Computed values

the reaction Ru(PF3)* → Ru* + PF3* on Ru(0001) precovered with 5.9 P per nm², 1.02 nm² cell
functional: optB88-vdW//rev-vdW-DF2
remark: this method puts whole depositions too far uphill; the surface itself rearranges; an adsorbed state may be short-lived
ΔEr (each adsorbed species calculated separately): 0.25 eV